DFT results

Crystal	Method	Remark	Total energy with respect to the Pccn structure [meV atom⁻¹]
beta-quartz GeO2	RPBE	doubtful: it includes the strain energy of another functional's geometry	-0.040